{"formula": "a-InGaZnO4 obtained at a quenching rate of 270 K ps⁻¹", "case": "Ga atom (bonded to 4 O; 3.55 Å from the defect) at an O vacancy (charge 0; the missing O was bonded to 2 In and 2 Zn; nearest metals Zn at 1.5 Å, Zn at 1.9 Å, In at 1.9 Å, In at 2.4 Å and Ga at 3.5 Å)", "xc": "r2SCAN meta-GGA", "remark": "such values missed their lab check; a learned potential made the glass", "gallium-71 quadrupolar coupling C_Q [MHz]": 9.0, "η_Q": 0.63}
{"formula": "sinoite (Si2N2O)", "case": "phosphorus substituting for silicon (PSi), charge -2, spin 1/2, about C1 symmetry, nucleus: Si with 1 O at 1.63 Å and 3 N at 1.72 to 1.76 Å, 3.13 Å from the atom with the most spin", "xc": "HSE06 hybrid DFT", "remark": "this charge is never the stable one; the isotropic part lacks core polarization", "²⁹Si isotropic hyperfine coupling constant [MHz]": -11.5, "²⁹Si anisotropic HFCC A_aniso (A∥ = A_iso + 2A_aniso) [MHz]": -1.43}
{"formula": "fragmentation of surface-bound Ta(cyclo[CCHCHCHCH]) into Ta and cyclo[CCHCHCHCH] adsorbates on aluminum-terminated Al3Ta(110)", "xc": "harmonic transition-state theory on RPBE//rev-vdW-DF2", "remark": "only an estimate, as no saddle converged", "200 °C forward rate constant, log10(k/s⁻¹)": -13.0, "300 °C forward rate constant, log10(k/s⁻¹)": -8.4, "400 °C forward rate constant, log10(k/s⁻¹)": -5.1, "log10(k_rev/s⁻¹) at 300 °C, per site at unit coverages": 9.1}
{"formula": "a single Mo adatom on one layer of pseudomorphic Pt on Ru(0001)", "xc": "RPBE", "remark": "not checked against measurements; the added element's arrangement is assumed", "adatom migration barrier for hopping in the most favourable direction [eV]": 0.140}
{"formula": "gas-phase dissociative electron attachment e⁻ + B(OEt)3 → B(OEt)2⁻ + OEt", "xc": "PBE0-D3(BJ)//ωB97X-D3(BJ)", "remark": "not checked against measurements; a structure keeps a stray imaginary mode", "thermodynamic threshold (T = 0 K) [eV]": 5.15}
{"formula": "reaction Ir(Me-amd)(CO)2* + O* → Ir(CH3NC(CH3)NCH2)(CO)2* + OH* on Ir(111)", "case": "Me-amd: N,N'-dimethylacetamidinate", "xc": "rev-vdW-DF2", "remark": "this method puts whole depositions too far uphill", "reaction energy E_rxn, non-interacting separate adsorbates [eV]": -0.10}
{"formula": "B19 AuCd", "sg": "Pmma", "case": "r2SCAN structure, axes b < a < c", "xc": "r2SCAN+SOC", "a-axis ρ₀λ figure of merit in the constant-mean-free-path approximation [×10⁻¹⁶ Ω m²]": 9.02, "ρ₀λ product along b (constant mean free path approximation) [×10⁻¹⁶ Ω m²]": 9.49, "resistivity–mean free path product for transport along c, constant-λ approximation [×10⁻¹⁶ Ω m²]": 9.86, "ρ_0λ from the directionally averaged conductivity in the constant-mean-free-path approximation [×10⁻¹⁶ Ω m²]": 9.45}
{"formula": "gas-phase oxidative addition Ru(PhEt) + CH3OH → RuH(CH3O)(PhEt)", "case": "PhEt: ethylbenzene", "xc": "ωB97X-D3(BJ)", "Hirshfeld atomic charge q(Ru) in the product [e]": 0.35}
{"formula": "single Cu atom adsorbed on a pseudomorphic Pd bilayer on Mo(110)", "xc": "transition-state theory on PBEsol with r2SCAN+rVV10's prefactor", "remark": "not checked against measurements; the adatom is partly embedded, or the surface buckles under it; probably depends on the cell's size; the added element's arrangement is assumed", "surface-diffusion hop rate per path, lowest-barrier direction, 25 °C [s⁻¹]": 2700, "surface-diffusion hop rate per path, lowest-barrier direction, 100 °C [s⁻¹]": 180000, "surface-diffusion hop rate per path, lowest-barrier direction, 250 °C [s⁻¹]": 2.3e+07, "surface-diffusion hop rate per path, lowest-barrier direction, 400 °C [s⁻¹]": 3.3e+08}
{"formula": "zincblende CdS", "case": "fluorine in an interstitial position (F_i)", "xc": "HSE06 hybrid DFT", "shortest F–S separation, defect charge +1 [Å]": 1.69, "shortest F–Cd separation, defect charge -1 [Å]": 2.37}
{"formula": "gaseous S(O)H2", "case": "name: dihydridooxosulfur", "xc": "ωB97X-D3(BJ)", "Hirshfeld charge of the sulfur atom [e]": 0.27, "Hirshfeld charge of the oxygen atom [e]": -0.38, "partial charge per H atom (Hirshfeld) [e]": 0.06}
{"formula": "methylated amorphous SiO2 with 2.8 × 10¹⁴ Si-CH3/cm² and 1.4 × 10¹⁴ OH/cm² (SiOCH model)", "case": "WF6 adsorbed, 1.45 nm² surface unit cell", "xc": "r2SCAN+rVV10", "remark": "not checked against measurements; one patch of a glass that a learned potential made; the slab may have a lower form", "ΔE_ads for the molecularly adsorbed state (negative = stable) [eV]": -0.52}
{"formula": "gaseous Rh(MeCp)(chd)", "case": "chd: 1,3-cyclohexadiene", "xc": "PBE0-D3(BJ)", "molecular dipole moment [D]": 0.49, "HOMO level [eV]": -5.53, "computed HOMO–LUMO energy gap [eV]": 5.29, "zero-point vibrational energy [kJ mol⁻¹]": 622.9, "standard molar entropy S°_m(298 K) [J/(mol K)]": 451}
{"formula": "amorphous In-Ga oxide (In:Ga = 3:1)", "case": "Ga atom (bonded to 4 O; to 5 O without the defect; 2.16 Å from the defect) at an O vacancy (charge +2; the missing O was bonded to 4 In and 1 Ga; nearest metals Ga at 2.2 Å, In at 2.2 Å, In at 2.4 Å, In at 2.5 Å and In at 2.6 Å)", "xc": "HSE06 on r2SCAN geometries", "remark": "such values missed their lab check; a learned potential made the glass; includes a lasting rearrangement of the glass", "gallium-71 quadrupolar coupling C_Q [MHz]": 26.2}
{"formula": "gaseous [CuF]2", "case": "name: copper monofluoride dimer", "xc": "ωB97M-V//ωB97X-D3(BJ)", "Cu 3d weight in the hole orbital created by vertical ionization [%]": 65, "Cu 4s weight in the hole orbital created by vertical ionization [%]": 19, "F 2p weight in the hole orbital created by vertical ionization [%]": 12, "residual weight of the vertically ionized orbital after projecting out the occupied free-atom shells [%]": 4, "RMS radius of the vertically ionized orbital [Å]": 1.3}
{"formula": "gas-phase reaction WO2Cl2 + CH3OH → WO2(CH3O)Cl + HCl", "xc": "transition-state theory with Eckart tunneling on ωB97M-V//ωB97X-D3(BJ)", "remark": "this method missed its lab check on rates", "log10 of the per-collision reaction probability at 100 °C in the high-pressure limit": -7.9, "log10 of the per-collision reaction probability at 200 °C in the high-pressure limit": -7.3, "log10 of the per-collision reaction probability at 300 °C in the high-pressure limit": -6.9, "log10 of the per-collision reaction probability at 400 °C in the high-pressure limit": -6.6}
{"formula": "H⁻ formation from gaseous AlH2(SiH3) by electron-induced ion-pair dissociation, leaving AlH(SiH3)⁺", "xc": "B2GP-PLYP-D3(BJ)//ωB97X-D3(BJ)", "remark": "not checked against measurements", "thermodynamic threshold (T = 0 K) [eV]": 9.45}
{"formula": "second transition state in the aqueous cleavage of the Si-O bond of Si(OSiH3)2(SiH3)-OSiH3 (a cluster model of silicon's native oxide) by HF with H3O⁺", "case": "3 further explicit waters, etchant at 1 mol/L, its parts already together, associative path; at this point: Si-O breaks", "xc": "ωB97M-V/SMD//B3LYP-D4", "bond order (Wiberg) of the Si–O linkage to the departing fragment": 0.21, "intrinsic atomic orbital (IAO) charge on the Si center [e]": 1.51, "IAO atomic charge on the departing O atom [e]": -0.87}
{"formula": "bare Cu(111)", "case": "methoxo(methyl)bis(methylcyclopentadienyl)hafnium adsorbed on a full inhibitor layer of butanethiol (bound by BuSH → C4H9S* + ½ H2; 6.1 per nm²), less one molecule per cell,, 1.48 nm² cell", "xc": "r2SCAN+rVV10", "d_min(H_molecule–H_inhibitor) [Å]": 2.11, "height of the precursor Hf atom above the topmost heavy atom of the undisturbed layer [Å]": 2.5, "net QTAIM (Bader) charge of the adsorbed species [e]": 0.00}
{"formula": "amorphous InGaZnO_x (In/Ga/Zn molar ratio 5/1/6)", "case": "O atom (neighbours Zn at 2.05 Å (which has 4 O), In at 2.08 Å (5 O), In at 2.17 Å (6 O), In at 2.18 Å (6 O)), quenched sample no. 1, free of defects, convolved with a 1 eV broadening function, energies calibrated on the observed peak of ZnO", "xc": "r2SCAN with a full core hole", "remark": "not checked against measurements; a learned potential made the glass", "O K-edge absorption cross section at the 1st of 2 peaks [Mb]": 0.89, "O K-edge XAS intensity at the top of peak 2 of 2 (as a cross section) [Mb]": 1.00}
{"formula": "gaseous In(NHMe)3", "case": "name: tris(methylamido)indium", "xc": "ωB97M-V//ωB97X-D3(BJ)", "N 2p weight in the hole orbital created by vertical ionization [%]": 85, "H 1s weight in the hole orbital created by vertical ionization [%]": 10, "RMS radius of the vertically ionized orbital [Å]": 1.9}
{"formula": "single adatom of Ru on Ta(110) with one quarter of its top-layer sites taken by Sn", "xc": "transition-state theory on PBEsol with r2SCAN+rVV10's prefactor", "remark": "not checked against measurements; the added element's arrangement is assumed; the prefactor is assumed, and may be tenfold off", "exchange frequency per pathway with a surface atom at 25 °C [s⁻¹]": 0.0080, "exchange frequency per pathway with a surface atom at 100 °C [s⁻¹]": 6.5, "exchange frequency per pathway with a surface atom at 250 °C [s⁻¹]": 13000, "exchange frequency per pathway with a surface atom at 400 °C [s⁻¹]": 920000}
{"formula": "beta-Si3N4", "sg": "P63/m", "case": "Sb on Si's site, net spin 1 μB at charge 0 and 0 μB at charge -1, in a metastable form at charge 0", "xc": "HSE06 hybrid DFT", "remark": "it has rearranged away from the named sites; one charge is never the lowest (negative U); such barriers missed their lab check, and real ones can be far lower", "classical barrier to electron trapping by the defect in charge state 0, from configuration-coordinate curves [eV]": 2.39, "Marcus-theory energy barrier to hole capture, initial charge -1 [eV]": 0.18}
{"formula": "Al2Ti", "sg": "Cmmm", "case": "oxygen in an interstitial position (O_i), with lattice parameters ordered a < b", "xc": "r2SCAN meta-GGA", "ΔV_rel, 216-site supercell [Å3]": 6.8, "d_min(defect–Al) [Å]": 1.80, "net atomic charge of the O defect atom from Bader analysis [e]": -1.74}
{"formula": "Cu at the Ir/TiN coincidence phase boundary with (111) planes facing each other and Ti-terminated TiN", "case": "1 solute per 1.02 nm², 16:13 surface unit cell match, twist angle 13.9°, TiN strain 0.8% and 0.8%", "xc": "RPBE", "remark": "the same calculation in r2SCAN missed its lab check; an idealized interface, with no sites tried inside the TiN; the conductor would break within itself first", "ΔW_sep per solute atom (Rice-Wang), solute on the TiN fracture surface, negative for embrittlement [eV]": -0.27}
{"formula": "unsupported MgO(110) film (NaCl structure, Fm-3m, 5 cation layers)", "case": "clean slab", "xc": "r2SCAN+rVV10", "remark": "this method missed its lab check", "interlayer relaxation between cation layers 1 and 2 relative to the bulk (numbered from the surface, averaged over both faces) [%]": -12.3, "interlayer relaxation between cation layers 2 and 3 relative to the bulk (numbered from the surface, averaged over both faces) [%]": 4.1}
{"formula": "solid C8H20Sb2 (SMILES C[CH2][Sb]([CH2]C)[Sb]([CH2]C)[CH2]C)", "case": "molecular crystal, space group P-1, Z = 2 in the primitive cell", "xc": "r2SCAN+rVV10//rev-vdW-DF2", "remark": "the same calculation in rev-vdW-DF2 missed its lab check on differences between like compounds; the crystal's bond lengths may be wrong, to judge by measurements", "static energy of sublimation ΔE_sub, phonons and molecular vibrations excluded [kJ mol⁻¹]": 112.7, "heat of sublimation at 298 K [kJ mol⁻¹]": 109.1}
{"formula": "Mg/Si co-doped rocksalt GaN with 25% Mg and 25% Si on the cation sites", "case": "fully relaxed, single Ga24Mg12Si12N48 SQS", "xc": "HSE06 on r2SCAN+rVV10 geometries", "remark": "the same calculation in r2SCAN+rVV10 missed its lab check", "relative energy with respect to the wurtzite phase [meV per formula unit]": 625.1}
{"formula": "molybdenum interstitial in amorphous HfSiO4", "case": "in charge state +1, E_F = (E_VBM + E_CBM)/2, averaged over the most favourable site per cell", "xc": "DD-PBE0 on r2SCAN geometries", "remark": "not checked against measurements; a learned potential made the glass", "solution energy with a gas-phase Mo atom as reference [eV]": -3.11}
{"formula": "gas-phase reaction SnCl3(OMe) → SnCl3 + OMe", "xc": "ωB97M(2)//PBE0-D3(BJ)", "remark": "not checked against measurements", "bond dissociation enthalpy (BDE) at 298 K [kJ mol⁻¹]": 308.8}
{"formula": "uncovered monoclinic HfO2 (-111)", "case": "ligand transfer O* + NbCl5 → O-NbCl4* + Cl*, which hands Cl to a top Hf atom (originally bonded to 6 O), surface unit cell of 1.31 nm²", "xc": "transition-state theory on HSE06-D3(BJ)//r2SCAN+rVV10", "remark": "not checked against measurements; a higher saddle may lie on the way", "log10 of the unimolecular rate constant in s⁻¹ at 150 °C, adsorbed state to transition state": 8.1, "log10 of the unimolecular rate constant in s⁻¹ at 250 °C, adsorbed state to transition state": 8.9, "log10 of the unimolecular rate constant in s⁻¹ at 350 °C, adsorbed state to transition state": 9.5}
{"formula": "amorphous InGaZnO_x (In/Ga/Zn molar ratio 1/1/4)", "case": "O atom (bonded to 1 In, 1 Ga and 2 Zn; 3.28 Å from the defect) at an O vacancy holding two H (charge +2; as one H on metal and a hydroxyl; the missing O was bonded to 4 Zn; nearest metals Zn at 2.0 Å, Zn at 2.3 Å, Zn at 2.3 Å, Zn at 2.3 Å and Zn at 3.5 Å)", "xc": "HSE06 on r2SCAN geometries", "remark": "such values missed their lab check; a learned potential made the glass", "¹⁷O C_Q [MHz]": -1.82}